Within HSE06, Ta on Zr's site next to a vacancy of O in monoclinic ZrO2 in P21/c (charge 0, spin 1/2, on the O site with 4 Zr at a mean 2.21 Å, about C1 symmetry) is found to have a net spin on all the O atoms of 0.24 electrons, a net spin on all the Ta atoms of 0.62 electrons and a net spin on all the Zr atoms of 0.14 electrons.
Within HSE06, a ruthenium dopant on a titanium site in antiferrodistortive strontium titanate (charge -1, spin 1/2, about C4h symmetry) (remark: some of the distortion may be the host's own) is found to have a net spin on all the O atoms of 0.21 electrons, a net spin on all the Ru atoms of 0.80 electrons, a net spin on all the Sr atoms of 0.00 electrons and a net spin on all the Ti atoms of -0.01 electrons.
Zr on Si's site next to interstitial O in alpha-quartz SiO2 in P3221 (charge -1, spin 1/2, about C1 symmetry) was studied in DD-PBE0 on HSE06 geometries, where its net spin on all the O atoms equals 1.04 electrons, its net spin on all the Si atoms equals -0.02 electrons and its net spin on all the Zr atoms equals -0.03 electrons.